- cubic aluminum nitride [No. 225]: WC (remark: doubtful: it includes the strain energy of another functional's geometry) energy relative to the wurtzite structure 119.8 meV/atom
- rock-salt cadmium sulphide [No. 225]: r2SCAN energy relative to the wurtzite structure 83.74 meV/atom
- hexagonal indium(III) nitride [No. 187]: GFN1-xTB (tight binding) energy relative to the wurtzite structure 390.1 meV/atom
- zinc-blende gallium(III) nitride: PBE energy relative to the wurtzite structure 5.34 meV/atom
- zinc-blende BP [F-43m]: GFN1-xTB (tight binding) energy relative to the wurtzite structure -18.67 meV/atom
- hexagonal boron nitride [No. 194], started as NiAs type: r2SCAN (remark: doubtful: it includes the strain energy of another functional's geometry) energy relative to the wurtzite structure 1862 meV/atom
- cubic silver(I) iodide [No. 216], started as zinc blende: PBE (remark: doubtful: it includes the strain energy of another functional's geometry) energy relative to the wurtzite structure -0.97 meV/atom